{"compound": "C18H20N4O8", "space_group": "P-1, No. 2", "method": "r²SCAN+rVV10", "electron density of states mass [m_e]": 6.0, "effective density of conduction states at 300 K [per cm³]": 3.6e+20, "distance to the next conduction band [eV]": 0.67, "hole mass [m_e]": 5.2, "hole density of states mass [m_e]": 9.9, "effective density of valence states at 300 K [per cm³]": 7.8e+20}
{"compound": "Tl2PaTaO6", "space_group": "Fm-3m", "method": "DFT (r2SCAN)", "electron density of states mass [m_e]": 19, "effective density of conduction states at 300 K [per cm³]": 2e+21, "distance to the next conduction band [eV]": 0.15, "hole mass [m_e]": 0.55, "hole density of states mass [m_e]": 1.4, "effective density of valence states at 300 K [per cm³]": 4e+19}
{"compound": "spinel Rh2MnO4", "method": "r²SCAN+U", "electron density of states mass [m_e]": 1.4, "effective density of conduction states at 300 K [per cm³]": 4.1e+19, "distance to the next conduction band of its spin [eV]": 0.41, "hole mass [m_e]": 4.5, "hole density of states mass [m_e]": 17, "effective density of valence states at 300 K [per cm³]": 1.8e+21}
{"compound": "CH5BN2S", "space_group": "Pnma", "method": "r²SCAN+rVV10", "electron density of states mass [m_e]": 0.80, "effective density of conduction states at 300 K [per cm³]": 1.8e+19, "distance to the next conduction band [eV]": 0.40, "hole mass [m_e]": 3.3, "hole density of states mass [m_e]": 5.2, "effective density of valence states at 300 K [per cm³]": 3e+20}
{"compound": "MnCrTiP3O12", "space_group": "R3c, No. 161", "method": "r²SCAN+U", "electron density of states mass [m_e]": 17, "effective density of conduction states at 300 K [per cm³]": 1.7e+21, "distance to the next conduction band of its spin [eV]": 0.00, "distance to the conduction bottom of the other spin [eV]": 0.01, "hole mass [m_e]": 6.0, "hole density of states mass [m_e]": 6.2}
{"compound": "Rb2PrCl5", "space_group": "Pnma", "method": "r²SCAN+rVV10", "electron density of states mass [m_e]": 5.8, "effective density of conduction states at 300 K [per cm³]": 3.5e+20, "distance to the next conduction band [eV]": 0.00, "hole mass [m_e]": 11, "hole density of states mass [m_e]": 13, "effective density of valence states at 300 K [per cm³]": 1.1e+21}
{"compound": "UKRbF6", "space_group": "P-31c, No. 163", "method": "r²SCAN+U", "electron density of states mass [m_e]": 28, "effective density of conduction states at 300 K [per cm³]": 3.7e+21, "distance to the next conduction band of its spin [eV]": 0.00, "distance to the conduction bottom of the other spin [eV]": 0.63, "hole density of states mass [m_e]": 31, "effective density of valence states at 300 K [per cm³]": 4.3e+21}
{"compound": "SnBi3K3O8", "space_group": "R-3m, No. 166", "method": "DFT (r2SCAN)", "electron density of states mass [m_e]": 0.66, "effective density of conduction states at 300 K [per cm³]": 1.4e+19, "distance to the next conduction band [eV]": 1.10, "hole mass [m_e]": 2.1, "hole density of states mass [m_e]": 4.7, "effective density of valence states at 300 K [per cm³]": 2.5e+20}
{"compound": "PuYCsI6", "space_group": "P312, No. 149", "method": "r²SCAN+rVV10", "electron density of states mass [m_e]": 6.7, "effective density of conduction states at 300 K [per cm³]": 4.4e+20, "distance to the next conduction band of its spin [eV]": 0.03, "distance to the conduction bottom of the other spin [eV]": 0.11, "hole density of states mass [m_e]": 17, "effective density of valence states at 300 K [per cm³]": 1.7e+21}
{"compound": "barium arsenide", "space_group": "R-3c, No. 167", "method": "r²SCAN+rVV10", "electron density of states mass [m_e]": 0.27, "effective density of conduction states at 300 K [per cm³]": 3.5e+18, "distance to the next conduction band [eV]": 1.06, "hole mass [m_e]": 1.9, "hole density of states mass [m_e]": 6.0, "effective density of valence states at 300 K [per cm³]": 3.7e+20}
{"compound": "ZnSrBaAs2", "space_group": "Cmc21, No. 36", "method": "r²SCAN+rVV10", "electron density of states mass [m_e]": 0.30, "effective density of conduction states at 300 K [per cm³]": 4.1e+18, "distance to the next conduction band [eV]": 0.51, "hole mass [m_e]": 0.42, "hole density of states mass [m_e]": 0.49, "effective density of valence states at 300 K [per cm³]": 8.7e+18}
{"compound": "GaBiSe3", "space_group": "P21/m, No. 11", "method": "r²SCAN+rVV10", "electron density of states mass [m_e]": 0.61, "effective density of conduction states at 300 K [per cm³]": 1.2e+19, "distance to the next conduction band [eV]": 0.52, "hole mass [m_e]": 0.69, "hole density of states mass [m_e]": 1.5, "effective density of valence states at 300 K [per cm³]": 4.7e+19}